Pd3PtGe2Si2 (space group Pm) by GGA-PBEsol -> cell volume per atom 15.3 Å3/atom
stishovite (SiO2) (space group P42/mnm), F substituting for O, 12.5% F by GGA-PBE -> a 4.470 Å, cell length c 2.771 Å, average distance from the dopant site to its 3 nearest neighbors 2.040 Å, atomic volume change ΔΩ/Ω_0 12.64 %
intermetallic Zr₃Mo₃Bi₂ (space group No. 155), neutral Bi vacancy, periodic cell with 32 atoms by GGA-PBE -> average outward displacement of the defect's nearest neighbors -0.073 Å, maximum atomic displacement in the host lattice 0.523 Å
sodium aluminum silicide (NaAlSi) (space group No. 129), (100) facet, slab thickness = 4.1 Å by GGA-PBEsol -> electron affinity 2.84 eV